Calculated properties

When BuPO3H2 adsorbed on amorphous Al2O3 with 7.2 OH per nm² (associative (non-dissociative) adsorption at 0.45 nm⁻²) is calculated with HSE06-D3//r²SCAN+rVV10 (remark: not checked against measurements; one small patch, and a learned potential made the glass; the surface is metastable, as it has a lower form), the adsorbate binding energy E_b (more negative = stronger binding) is -2.59 eV.

When As on O's site in β-Ga2O3 (space group C2/m) (charge +2, spin 1/2, on the O site with 3 Ga at a mean 1.91 Å, about C1 symmetry, nucleus: O with 1 As at 1.83 Å and 2 Ga at 1.93 to 2.13 Å, 1.83 Å from the atom with the most spin) is calculated with HSE06 (remark: this charge is never the stable one), the isotropic ¹⁷O HFCC is -6.04 MHz, the ¹⁷O dipolar hyperfine coupling T (A∥ = a_iso + 2T) is -9.87 MHz, the ¹⁷O quadrupole coupling constant is -6.45 MHz, the quadrupolar asymmetry parameter η_Q is 0.88, the site spin magnetisation (Voronoi-cell integration) is 0.049 electrons and the s contribution to the site's PAW-sphere spin magnetisation is 0.001 electrons.